Computed values

- RbScZnBr₆ (rubidium scandium zinc bromide) (space group P312): hybrid DFT (HSE06) enthalpy of formation -1.67 eV atom⁻¹